Simulation summary

- Pb<sub>4</sub>Sn<sub>3</sub>Se<sub>2</sub>Te<sub>5</sub> (Cm), In at the Pb position (InPb) (site 4 of 4), 1 in every 12 substituted: DFT-LDA calculated energy separation between the highest filled and lowest empty states 0.000 eV
- Ga<sub>7</sub>P<sub>3</sub>As<sub>2</sub>Sb<sub>2</sub> (P1), neutral Sb vacancy (VSb) (site 2 of 2), 28-atom simulation cell: DFT (PBEsol) calculated energy separation between the highest filled and lowest empty states 0.000 eV
- In5AlAs4Sb2 (P3m1), Pb substituting for In (site 2 of 5), 1 in 15: DFT (r2SCAN) calculated energy separation between the highest filled and lowest empty states 0.000 eV
- delafossite YCuO<sub>2</sub> (R-3m), Si at the O position (SiO), 12.5% Si doping: BLYP calculated energy separation between the highest filled and lowest empty states 0.190 eV
- MgV<sub>2</sub>O<sub>2</sub>F<sub>6</sub> (C2), neutral O self-interstitial (O<sub>i</sub>), 33-atom simulation cell: DFT-LDA calculated energy separation between the highest filled and lowest empty states 0.112 eV
- ZrSnS<sub>3</sub>Se (P3m1), Ta at the Zr position (TaZr) (site 2 of 2), 1 in every 6 substituted: RS-DDH calculated energy separation between the highest filled and lowest empty states 0.000 eV
- HfV<sub>2</sub>MoO<sub>10</sub> (Pmn2<sub>1</sub>), Sn at the vanadium position (Sn<sub>V</sub>) (site 2 of 2), 1 in every 4 substituted: r²SCAN0 calculated energy separation between the highest filled and lowest empty states 3.554 eV, total magnetization of the cell 1 μB, largest on-site spin moment 0.850 μB
- HfSn<sub>3</sub>S<sub>2</sub>Se<sub>6</sub> (P2/m), Te at the S position (TeS), 1 in every 4 substituted: HSEsol calculated energy separation between the highest filled and lowest empty states 0.184 eV
- WGeAs (C2/m), neutral Ge vacancy (VGe), 36-atom simulation cell: hybrid DFT (HSE06) (remark: doubtful: the moment doesn't fit the electron count, so bands are partly filled on this k-mesh) calculated energy separation between the highest filled and lowest empty states 0.000 eV, total magnetization of the cell 0.753 μB, largest on-site spin moment 0.533 μB
- Cs2MgPb (Cmcm), neutral He interstitial, 32-atom cell: DFT (PBEsol) calculated energy separation between the highest filled and lowest empty states 0.094 eV
- Cd<sub>4</sub>HgSeTe<sub>4</sub> (I-4): DFT-LDA calculated energy separation between the highest filled and lowest empty states 0.164 eV
- 4H-SnS2 (P63mc), Bi substituting for S (site 2 of 2), 1 in 16: MS1 calculated energy separation between the highest filled and lowest empty states 0.000 eV
- Pb<sub>2</sub>SnBr<sub>6</sub> (R-3m), neutral Pb on the Br site (PbBr) (site 2 of 3), 36-atom simulation cell: DD-RSH-CAM calculated energy separation between the highest filled and lowest empty states 1.500 eV, total magnetization of the cell 3 μB, largest on-site spin moment 1.031 μB
- SnSi<sub>7</sub>Ge<sub>8</sub> (P3m1), neutral Ge vacancy (VGe) (site 2 of 4), 32-atom simulation cell: rev-vdW-DF2 calculated energy separation between the highest filled and lowest empty states 0.000 eV
- Hg<sub>6</sub>SSe<sub>2</sub>Te<sub>3</sub> (P1), neutral Se on the Te site (SeTe) (site 1 of 3), 36-atom simulation cell: hybrid DFT (HSE06) calculated energy separation between the highest filled and lowest empty states 0.000 eV
- YbMnSb<sub>2</sub> (P4/nmm): MS1 (remark: 4f levels left out; 4f moments left out) calculated energy separation between the highest filled and lowest empty states 0.000 eV